DFT results

crystal, case, method, remark, C_Q(⁶⁷Zn) [MHz], ηQ
amorphous InGaZnO4 of low density (4.75 g/cm³), "Zn atom (bonded to 4 O; 3.70 Å from the defect) at interstitial H (charge -1; as a hydroxyl; nearest metals Ga at 2.5 Å, Zn at 2.5 Å, Ga at 2.9 Å, Zn at 2.9 Å and Zn at 3.2 Å)", r2SCAN meta-GGA, "such values missed their lab check; a learned potential made the glass; metals trap two of the electrons, and in HSE06 such forms are almost never as stable as charge +1; includes a lasting rearrangement of the glass", 37.0, 0.55